Task: estimate the DFT (r2SCAN) result for an O atom (bonded to 2 In and 1 Zn at 1.90 to 2.22 Å) in amorphous multicomponent oxide with In, Ga and Zn cations in a mole ratio of 2:1:2 (melt-quench model no. 4, without defects) (remark: such values missed their lab check; a learned potential made the glass; the sign means little, as η is near 1).
Answer: NQCC C_Q for ¹⁷O 5.50 MHz and η (EFG) 0.97

Q: What does HSE06 on r2SCAN geometries give for an O atom (bonded to 1 In, 1 Ga and 1 Zn at 1.85 to 2.08 Å) (the lower in coupling of 2 such) in amorphous multicomponent oxide with In, Ga and Zn cations in a mole ratio of 1:3:2 (melt-quench model no. 4, without defects) (remark: such values missed their lab check; a learned potential made the glass)?
A: The NQCC C_Q for ¹⁷O is 4.33 MHz.

Task: estimate the HSE06 on r2SCAN geometries result for an O atom (bonded to 1 In, 1 Ga and 2 Zn; 2.95 Å from the defect) at interstitial H (charge -1; as a hydroxyl; nearest metals Zn at 2.3 Å, Zn at 2.4 Å, Zn at 2.5 Å, In at 2.5 Å and Zn at 2.7 Å) in amorphous multicomponent oxide with In, Ga and Zn cations in a mole ratio of 2:1:3 (remark: such values missed their lab check; a learned potential made the glass; it may ionize in a larger cell; metals trap two of the electrons, and in HSE06 such forms are almost never as stable as charge +1; includes a lasting rearrangement of the glass).
Answer: NQCC C_Q for ¹⁷O -1.89 MHz

Task: estimate the LAK on r2SCAN geometries result for an O atom (bonded to 2 In and 1 Zn; 3.39 Å from the defect) at an O vacancy holding one H (charge -1; as H on metal; the missing O was bonded to 3 In; nearest metals In at 1.9 Å, In at 2.0 Å, In at 2.2 Å, Zn at 3.0 Å and In at 3.1 Å) in a-InGaZnO₄ (remark: such values missed their lab check; a learned potential made the glass; it may ionize in a larger cell; metals trap two of the electrons, and in HSE06 such forms are almost never as stable as charge +1).
Answer: NQCC C_Q for ¹⁷O 3.17 MHz

Task: estimate the r2SCAN with semicore states result for an O atom (bonded to 1 In, 1 Ga and 1 Zn at 1.84 to 2.14 Å) in amorphous multicomponent oxide with In, Ga and Zn cations in a mole ratio of 2:2:1 (melt-quench model no. 5, without defects) (remark: such values missed their lab check; a learned potential made the glass).
Answer: NQCC C_Q for ¹⁷O 3.96 MHz

Q: What does DFT (r2SCAN) give for an O atom (bonded to 2 In and 1 Ga; 2.99 Å from the defect) at an O vacancy holding one H (charge +1; as H on metal; the missing O was bonded to 1 In, 1 Ga and 2 Zn; nearest metals Zn at 1.6 Å, In at 2.0 Å, Ga at 2.5 Å, Zn at 3.1 Å and Zn at 3.3 Å) in amorphous multicomponent oxide with In, Ga and Zn cations in a mole ratio of 1:1:2 (remark: such values missed their lab check; a learned potential made the glass; includes a lasting rearrangement of the glass)?
A: The NQCC C_Q for ¹⁷O is 4.91 MHz and the η (EFG) is 0.54.

Task: estimate the DFT (r2SCAN) result for an O atom (bonded to 4 In at 2.07 to 2.28 Å) in a-In₂O₃ (melt-quench model no. 4, without defects) (remark: such values missed their lab check; a learned potential made the glass).
Answer: NQCC C_Q for ¹⁷O 3.41 MHz and η (EFG) 0.42

Q: What does HSE06 on r2SCAN geometries give for an O atom (bonded to 1 In, 1 Ga and 1 Zn; 2.66 Å from the defect) at an O vacancy (charge +2; the missing O was bonded to 3 Ga; nearest metals Ga at 2.0 Å, Ga at 2.1 Å, Ga at 2.2 Å, Ga at 2.9 Å and Ga at 3.5 Å) in amorphous In-Ga-Zn oxide (In:Ga:Zn = 1:4:1) (remark: such values missed their lab check; a learned potential made the glass; includes a lasting rearrangement of the glass)?
A: The NQCC C_Q for ¹⁷O is -5.42 MHz.

Task: estimate the DFT (r2SCAN) result for an O atom (bonded to 4 In; 2.53 Å from the defect) at interstitial H (charge -1; as H on metal; nearest metals In at 1.9 Å, In at 2.0 Å, In at 3.2 Å, In at 3.4 Å and In at 3.5 Å) in amorphous In-Ga oxide (In:Ga = 3:1) (remark: such values missed their lab check; a learned potential made the glass; usually not the lowest form at this charge).
Answer: NQCC C_Q for ¹⁷O -2.71 MHz and η (EFG) 0.71

Task: estimate the HSE06 on r2SCAN geometries result for an O atom (bonded to 4 In; 2.98 Å from the defect) at interstitial H (charge -1; as H on metal; nearest metals In at 1.9 Å, In at 2.0 Å, In at 2.4 Å, Ga at 2.7 Å and Ga at 3.2 Å) in amorphous In-Ga oxide (In:Ga = 2:1) (remark: such values missed their lab check; a learned potential made the glass; usually not the lowest form at this charge).
Answer: NQCC C_Q for ¹⁷O 3.04 MHz

Task: estimate the HSE06 on r2SCAN geometries result for an O atom (bonded to 3 Ga; 3.23 Å from the defect) at an O vacancy holding two H (charge +2; as one H on metal and a hydroxyl; the missing O was bonded to 2 Ga and 2 Zn; nearest metals Ga at 1.8 Å, Zn at 2.2 Å, Ga at 2.3 Å, Zn at 2.5 Å and Ga at 3.2 Å) in amorphous Ga-Zn-O with Ga:Zn = 5:1 (remark: such values missed their lab check; a learned potential made the glass).
Answer: NQCC C_Q for ¹⁷O 5.20 MHz

Q: What does HSE06 on r2SCAN geometries give for an O atom (bonded to 1 In and 3 Zn; 3.11 Å from the defect) at an O vacancy (charge 0; the missing O was bonded to 2 In and 2 Zn; nearest metals Zn at 2.1 Å, In at 2.3 Å, Zn at 2.3 Å, In at 2.5 Å and Zn at 2.9 Å) in amorphous multicomponent oxide with In, Ga and Zn cations in a mole ratio of 5:1:6 (remark: such values missed their lab check; a learned potential made the glass; it may ionize in a larger cell)?
A: The NQCC C_Q for ¹⁷O is 2.00 MHz.

Task: estimate the DFT (r2SCAN) result for an O atom (bonded to 4 In; 3.02 Å from the defect) at an O vacancy (charge +2; the missing O was bonded to 4 In; nearest metals In at 2.3 Å, In at 2.4 Å, In at 2.4 Å, In at 2.8 Å and In at 3.4 Å) in amorphous In-Ga-Zn oxide (In:Ga:Zn = 10:1:1) (remark: such values missed their lab check; a learned potential made the glass).
Answer: NQCC C_Q for ¹⁷O 1.76 MHz and η (EFG) 0.42

Q: What does HSE06 on r2SCAN geometries give for an O atom (bonded to 1 Ga and 2 Zn; 2.07 Å from the defect) at interstitial H (charge +1; as a hydroxyl; nearest metals Zn at 2.3 Å, Zn at 2.5 Å, Zn at 2.5 Å, In at 2.6 Å and Ga at 2.7 Å) in amorphous multicomponent oxide with In, Ga and Zn cations in a mole ratio of 1:1:4 (remark: such values missed their lab check; a learned potential made the glass)?
A: The NQCC C_Q for ¹⁷O is 5.18 MHz.

Task: estimate the LAK on r2SCAN geometries result for an O atom (bonded to 4 In; 3.47 Å from the defect) at interstitial H (charge -1; as H on metal; nearest metals In at 1.9 Å, In at 1.9 Å, Zn at 2.7 Å, In at 3.2 Å and In at 3.3 Å) in amorphous multicomponent oxide with In, Ga and Zn cations in a mole ratio of 3:2:1 (remark: such values missed their lab check; a learned potential made the glass; usually not the lowest form at this charge).
Answer: NQCC C_Q for ¹⁷O -1.91 MHz

Q: What does LAK on r2SCAN geometries give for an O atom (bonded to 2 In, 1 Ga and 1 Zn; 2.93 Å from the defect) at an O vacancy (charge +2; the missing O was bonded to 2 In, 1 Ga and 1 Zn; nearest metals In at 2.1 Å, Zn at 2.4 Å, Ga at 2.4 Å, In at 2.7 Å and In at 3.5 Å) in amorphous multicomponent oxide with In, Ga and Zn cations in a mole ratio of 2:1:1 (remark: such values missed their lab check; a learned potential made the glass; the structure isn't a minimum in HSE06)?
A: The NQCC C_Q for ¹⁷O is -1.09 MHz.